First-principles data

r²SCAN run on monoclinic Hf2Ti5N7 (C2/m), 43% unlike-species pairs, C2/m ordering finished: mean atomic volume = 10.2 Å^3/atom
PET-MAD-S 1.6 (machine-learned potential) run on cubic Rh2CdSn (Fm-3m), under 2.5 GPa pressure finished: mean atomic volume = 16.2 Å^3/atom